formula & case & method & remark & greatest force pulling the HfF5 back [eV/Å] & rise of the HfF5 at the greatest force [Å] & angle of its flight from the normal (as the HfF5 comes clear) [degrees] & kinetic energy of its lateral motion (as the HfF5 comes clear) [eV] & kinetic energy of its rotation and vibration (as the HfF5 comes clear) [eV] & kinetic energy of the slab (as the HfF5 comes clear) [eV] \\
\hline
F-modified a-HfO$_2$ (O → 2 F, 5.0 per nm²), initially bare & recoil ejection of HfF5 from the surface, outward normal recoil on the HfF$_5$ moiety as a whole, bridging ligands shared with neighbours included, surface coordination 1 Hf-F/4 F-Hf, Hf 1.87 Å down from the highest atom, 1.19 nm² surface cell, 0 K, 13.05 eV, one trajectory & r2SCAN molecular dynamics & a learned potential made the glass & 5.59 & 0.50 & 7 & 0.07 & 0.90 & 0.86 \\